MgO, O vacancy next to Ti substituting for Mg, charge -1, spin 3/2, about C4v symmetry, nucleus: Mg with 5 O at 2.12 to 2.13 Å, 3.92 Å from the atom with the most spin / HSE06 / ²⁵Mg nuclear quadrupole coupling constant 0.46 MHz / local spin population from Voronoi analysis -0.045 electrons / integrated s spin density inside the atomic PAW sphere -0.007 electrons / net p-electron spin within the atom's projector augmented-wave sphere -0.005 electrons / atomic d spin population ρ_d (PAW sphere) -0.001 electrons
α-Al2O3, Mg substituting for Al next to La substituting for Al, charge 0, spin 1/2, about C1 symmetry, nucleus: Mg with 6 O at 1.89 to 2.27 Å, part of the defect, 2.27 Å from the atom with the most spin / r2SCAN on HSE06 geometries (remark: the sign means little, as η is near 1) / ²⁵Mg nuclear quadrupole coupling constant 8.86 MHz